DFT results

α-cristobalite SiO2(101) with 4.9 single silanols per nm², C atom (in C6H19AlN3; bonded to 3 H and N; C-N 1.44 Å; one of 4 alike) of reacted Al(NMe2)3 (turned into C6H19AlN3 (with H from the slab, on O)), coverage 0.61 per nm² by HSE06 ΔSCF on r²SCAN+rVV10 geometries (remark: not checked against measurements; other products may be lower) => C 1s binding energy shift relative to C bonded to 3 H and N in gas-phase Al(NMe2)3 0.15 eV